Simulation summary

BaCaVO4 [I4mm, tetragonal] / DFT-PBEsol (remark: doubtful: it includes the strain energy of another functional's geometry) / ΔH_f: -2.8 eV/atom
Cd3Hg2ZnTe6 [P3m1] / DFT-PBE / ΔH_f: -0.4 eV/atom
SrNi3Ge2 [P6_3/mmc, hexagonal] / DFT-PBE / ΔH_f: -0.5 eV/atom
GeZrSi2O8 [I-4, tetragonal] / DFT-PBE / ΔH_f: -2.4 eV/atom
BaSrRuTiO6 [P4/nmm] / DFT-PBEsol (remark: doubtful: it includes the strain energy of another functional's geometry) / ΔH_f: -2.8 eV/atom
Fe5W3 [Im-3m, cubic] / PET-OMat-S (machine-learned potential) / ΔH_f: 0.1 eV/atom
Ir2P [Fm-3m] / MACE-MPA-0 (machine-learned potential) / ΔH_f: -0.4 eV/atom
Pt3Cd3Ga2 [Pmm2, orthorhombic] / SevenNet-l3i5 (machine-learned potential) / ΔH_f: -0.3 eV/atom
ScPb2SbO6 [Imm2] / MACE-MPA-0+D3(BJ) (machine-learned potential) / ΔH_f: -2.1 eV/atom
HfVO4 [Pmn2_1, orthorhombic] / DFT-PBE (remark: doubtful: it includes the strain energy of another functional's geometry) / ΔH_f: -2.9 eV/atom
PdNiSi2 [Pmn2_1, orthorhombic] / DFT-PBEsol / ΔH_f: -0.6 eV/atom
ordered ScGa0.5Al0.5O3 [Cm, monoclinic] / DFT (r2SCAN) / ΔH_f: -3.2 eV/atom
Pd3Sn2Sb2 [Cm] / PET-OMat-S (machine-learned potential) / ΔH_f: -0.4 eV/atom
ordered GeS1.75Se0.25 [R3m, rhombohedral] / DFT-PBEsol / ΔH_f: -0.2 eV/atom
Ba2NbSnO6 [P4/mmm] / BLYP / ΔH_f: -2.7 eV/atom
InAsO4 [Cmcm] / DFT (LDA) / ΔH_f: -1.7 eV/atom [lab value: InAsO4 (phase not stated): formation enthalpy -233.8 kcal/mol, or -1.69 eV/atom (298 K)]
W2MoGe3Si3 [I4mm] / MS2 (remark: doubtful: it includes the strain energy of another functional's geometry) / ΔH_f: -0.2 eV/atom
AgZn3SbO6 [R-3c, rhombohedral] / DFT-PBEsol / ΔH_f: -1.1 eV/atom
CrNiTe2 [R3m, rhombohedral] / DFT-PBEsol (remark: doubtful: it includes the strain energy of another functional's geometry) / ΔH_f: 0.2 eV/atom
V2N [I41/amd] / DFT (LDA) / ΔH_f: -1.1 eV/atom [lab value: V2N (P-31m): formation enthalpy -264.5 kJ/mol (298 K)]
Sn2S3Se [Cm], Cm order with 33% unlike pairs / MACE-MPA-0 (machine-learned potential) (remark: doubtful: it includes the strain energy of another functional's geometry) / ΔH_f: -0.4 eV/atom
MnNi2O3 [Immm, orthorhombic] / PBE+U / ΔH_f: -1.5 eV/atom
SrTiO3 [Amm2] / DFT-PBEsol / ΔH_f: -3.3 eV/atom [lab value: SrTiO3 (Pm-3m): formation enthalpy -1672.4 kJ/mol, or -3.4666 eV/atom (298 K)]
LaYAl2O6 [R32] / revPBE (remark: doubtful: it includes the strain energy of another functional's geometry) / ΔH_f: -3.3 eV/atom
HfV2N3 [I4/mmm] / DFT-PBEsol / ΔH_f: -1.4 eV/atom
WCo2 [Fd-3m, cubic] / PET-OMat-S (machine-learned potential) / ΔH_f: 0.0 eV/atom
Sr2SnTiO6 [I4/m, tetragonal] / DFT-PBE / ΔH_f: -2.6 eV/atom
ordered GeS0.5Se0.5 [R-3m, rhombohedral] / DFT-PBEsol / ΔH_f: -0.3 eV/atom
GeGa2Te4 [I-4m2, tetragonal] / DFT-PBE (remark: doubtful: it includes the strain energy of another functional's geometry) / ΔH_f: -0.1 eV/atom
V3As2O8 [P-1, triclinic] / PBE+U / ΔH_f: -1.9 eV/atom
Ni3Cu3InSn [Pmm2] / PET-OMat-S (machine-learned potential) / ΔH_f: 0.3 eV/atom
La2Au4AgSn [R-3m] / MACE-MPA-0 (machine-learned potential) / ΔH_f: -0.7 eV/atom